First-principles data

| crystal | symmetry | case | method | remark | result |
|---|---|---|---|---|---|
| tetragonal MgZnSi2As4 | I-4, #82 | -1.2% strain applied along the [110] axis | r²SCAN | - | hole mass (harmonic mean over directions) 0.236 m_e; energy relative to the unstrained cell 1.014 meV/atom; uniaxial stress, positive in tension -1.191 GPa |
| monoclinic NbPO5 | Cc, #9 | at the lattice parameters of NbSbO5 | optB88-vdW | doubtful | hole mass (harmonic mean over directions) 2.408 m_e |
| monoclinic Li5SbO5 | C2/m, #12 | +3% strain applied along the [001] axis | GLLB-SC | doubtful | hole mass (harmonic mean over directions) 1.773 m_e |
| tetragonal Mg2SnSiSb4 | I-4, #82 | - | rev-vdW-DF2 | - | hole mass (harmonic mean over directions) 0.128 m_e |